Calculated properties

compound, case, theory, remark, quadrupole coupling C_Q of ¹⁷O [MHz], field-gradient asymmetry η
amorphous InGaZnO₄ quenched at 270 K/ps, "O atom (bonded to 1 Ga and 2 Zn; 3.72 Å from the defect) at an O vacancy holding two H (charge +2; as one H on metal and a hydroxyl; the missing O was bonded to 2 In and 1 Ga; nearest metals Ga at 1.8 Å, In at 2.4 Å, Zn at 2.9 Å, In at 3.0 Å and In at 3.7 Å)", r2SCAN, such values missed their lab check; a learned potential made the glass, 3.92, 0.76